When CaCo2O4 (Cmcm, No. 63) is calculated with LDA, the electronic density of states near the Fermi level (within about 0.4 eV) is 0.607 states/eV per atom. When Heusler LiPd2Ge (Fm-3m) is calculated with optB88-vdW, the electronic density of states near the Fermi level (within about 0.4 eV) is 0.437 states/eV per atom.